Computed values

Li2La2Ge3 (Cmcm), (021) surface
functional: DFT (PBE)
surface energy: 0.97 J/m2

(001)-oriented Sr2CuO2I surface (Pmmn, No. 59)
functional: r2SCAN+rVV10
surface energy: 0.23 J/m2

(001)-oriented BaCaSbH surface (P4/nmm, No. 129)
functional: r2SCAN+rVV10
surface energy: 0.36 J/m2

(100)-oriented ScZr3 surface (Pm-3m, No. 221)
functional: DFT (PBE)
surface energy: 1.36 J/m2

(110)-oriented Cu3VO4 surface (I-42m, No. 121)
functional: r2SCAN+rVV10
remark: perhaps lowered by a distortion
surface energy: 0.68 J/m2

(021)-oriented CuZn2Te3 surface (Cmc21, No. 36)
functional: DFT (PBE)
surface energy: 0.31 J/m2

(001)-oriented Ba2AuGe surface (Amm2, No. 38)
functional: DFT (PBE)
surface energy: 0.29 J/m2

(0001)-oriented CsRbPtGe surface (R3m, No. 160)
functional: r2SCAN+rVV10
surface energy: 0.16 J/m2

(10-11)-oriented SrAgBi surface (P63/mmc, No. 194)
functional: r2SCAN+rVV10
surface energy: 0.71 J/m2

(0001)-oriented RbTa2PSe2 surface (P63/mmc, No. 194), another cut
functional: r2SCAN+rVV10
surface energy: 1.14 J/m2

(110)-oriented KPd3Si surface (Pm-3m, No. 221)
functional: r2SCAN+rVV10
remark: perhaps lowered by a distortion
surface energy: 0.61 J/m2

(011)-oriented CsCaAs surface (Pnma, No. 62)
functional: r2SCAN+rVV10
surface energy: 0.46 J/m2

(001)-oriented Zr2Au surface (I4/mmm, No. 139), another cut
functional: r2SCAN+rVV10
surface energy: 1.86 J/m2

(110)-oriented LaAlN2 surface (I-42d, No. 122)
functional: r2SCAN+rVV10
surface energy: 1.36 J/m2

(100)-oriented FeBe3 surface (Pm-3m, No. 221)
functional: DFT (PBE)
surface energy: 2.52 J/m2

(110)-oriented LaThRu2 surface (Pm-3m, No. 221)
functional: r2SCAN+rVV10
surface energy: 1.19 J/m2

(112)-oriented SmCoO3 perovskite surface, no spin
functional: r2SCAN meta-GGA
surface energy: 1.66 J/m2

(0001)-oriented Ti3As2S6 surface (R-3m, No. 166)
functional: r2SCAN+rVV10
surface energy: 0.15 J/m2

CaMgSi (P63/mmc), (10-10) surface
functional: r2SCAN meta-GGA
remark: perhaps lowered by a distortion
surface energy: 0.78 J/m2

(0001)-oriented Mo2N3 surface (P-3m1, No. 164)
functional: r2SCAN+rVV10
surface energy: 1.52 J/m2

W2C (P-31m), (21-31) surface
functional: r2SCAN meta-GGA
surface energy: 2.96 J/m2

PdCuH (P4/mmm), (101) surface
functional: r2SCAN+rVV10
surface energy: 1.12 J/m2

(0001)-oriented MgAuGa surface (P-62m, No. 189)
functional: r2SCAN meta-GGA
surface energy: 0.95 J/m2

(001)-oriented TlCl3 surface (Pnnm, No. 58)
functional: r2SCAN+rVV10
surface energy: 0.26 J/m2